Simulation summary

We ran HISS+SOC on trigonal MgS (P3m1) and found that its electron effective mass is 0.28 m_0.

When trigonal BaAl2Sn2O8 (P-3) is calculated with LDA+U, the electron effective mass is 0.45 m_0.